r²SCAN+D3(BJ)-ATM predicts that AlGaO2 (Cc) has a mean electronic dielectric constant ε∞ of 3.802 and a mean long-wavelength refractive index of 1.950. HLE16 predicts that Rb4SSe3 (P3m1) has a mean electronic dielectric constant ε∞ of 2.652 and a mean long-wavelength refractive index of 1.629. GGA-PBEsol predicts that BeCd4Se5 (R3m) (remark: doubtful) has a mean electronic dielectric constant ε∞ of 7.588, a lattice thermal conductivity (κxx + κyy + κzz)/3 at room temperature of 1.870 W/m·K, a lattice contribution to the thermal conductivity normal to the c axis at room temperature of 1.808 W/m·K, a c-axis component of the lattice thermal conductivity tensor at room temperature of 1.993 W/m·K, a lattice thermal conductivity (κxx + κyy + κzz)/3 at room temperature with one isotope per element of 1.894 W/m·K and a mean long-wavelength refractive index of 2.755. GGA-PBEsol predicts that KNa2RbSe2 (P4mm) has a mean electronic dielectric constant ε∞ of 3.990, a mean long-wavelength refractive index of 1.998 and a double refraction (ne − no) of -0.009. r²SCAN+D3(BJ) gives As2BaMg2P2Sr3 (Cm) a mean electronic dielectric constant ε∞ of 7.366 and a mean long-wavelength refractive index of 2.714. BLYP predicts that Li2NaNb3O6 (Cm) has a mean electronic dielectric constant ε∞ of 8.284 and a mean long-wavelength refractive index of 2.878. GGA-PBEsol gives GaInO7Zn4 (P6_3/mmc) ((0001) biaxial strain, ε∥ = +2.4%, ε⊥ = 0) (remark: doubtful) a mean electronic dielectric constant ε∞ of 4.984 and a mean long-wavelength refractive index of 2.232. GGA-PBEsol predicts that Cs2HfBrI5 (I4mm) has a mean electronic dielectric constant ε∞ of 4.301, a mean long-wavelength refractive index of 2.074 and a double refraction (ne − no) of -0.050. GGA-PBEsol predicts that Cd5MgTe7Zn (Cm) (4 GPa) (remark: doubtful) has a mean electronic dielectric constant ε∞ of 8.166 and a mean long-wavelength refractive index of 2.858. r²SCAN predicts that AgMgZnGaS4 (I-4) has a mean electronic dielectric constant ε∞ of 5.263 and a mean long-wavelength refractive index of 2.294. GGA-PBEsol predicts that O8Rb2Se2Sr (R-3m) has a mean electronic dielectric constant ε∞ of 2.863, a mean long-wavelength refractive index of 1.692 and a double refraction (ne − no) of -0.029. GGA-PBEsol predicts that AlGaIn2Se6 (P1) (remark: doubtful) has a mean electronic dielectric constant ε∞ of 7.927 and a mean long-wavelength refractive index of 2.816. GGA-PBEsol gives BrCs2IO8 (I-4m2) a mean electronic dielectric constant ε∞ of 2.609, a mean long-wavelength refractive index of 1.615 and a double refraction (ne − no) of -0.013. r²SCAN predicts that CaCl3In (Cmcm) has a mean electronic dielectric constant ε∞ of 3.502 and a mean long-wavelength refractive index of 1.871. r²SCAN gives MgCd4Te2S3 (Cm) (remark: doubtful) a mean electronic dielectric constant ε∞ of 5.897 and a mean long-wavelength refractive index of 2.428. r²SCAN gives MgSTe2Zn2 (Imm2) a mean electronic dielectric constant ε∞ of 6.257 and a mean long-wavelength refractive index of 2.501. r²SCAN predicts that Cd6HfO8 (Fm-3m) (remark: doubtful) has a mean electronic dielectric constant ε∞ of 4.945 and a mean long-wavelength refractive index of 2.224. GGA-PBEsol gives NaGaSe2 (I4/mcm) a mean electronic dielectric constant ε∞ of 6.985, a mean long-wavelength refractive index of 2.643 and a double refraction (ne − no) of 0.395. GGA-PBEsol gives O3SnZn (C2/m) (remark: doubtful) a mean electronic dielectric constant ε∞ of 4.848, a lattice thermal conductivity (κxx + κyy + κzz)/3 at room temperature of 11.27 W/m·K, a lattice thermal conductivity (κxx + κyy + κzz)/3 at room temperature with one isotope per element of 11.50 W/m·K and a mean long-wavelength refractive index of 2.202. r²SCAN predicts that Ag2Au2O4PbSn (C2) (+1% (001) biaxial strain) (remark: doubtful) has a mean electronic dielectric constant ε∞ of 7.619 and a mean long-wavelength refractive index of 2.760. r²SCAN predicts that Au4Br3ClSe4 (P1) (remark: doubtful) has a mean electronic dielectric constant ε∞ of 7.995 and a mean long-wavelength refractive index of 2.828. DFT-LDA predicts that Cl4Cu2Zn (I-42m) (remark: doubtful) has a mean electronic dielectric constant ε∞ of 4.147 and a mean long-wavelength refractive index of 2.037. GGA-PBEsol predicts that SrCa5O6 (C2/m) has a mean electronic dielectric constant ε∞ of 3.864 and a mean long-wavelength refractive index of 1.966. r²SCAN predicts that SrInAlTeSe3 (Aem2) has a mean electronic dielectric constant ε∞ of 5.881 and a mean long-wavelength refractive index of 2.425.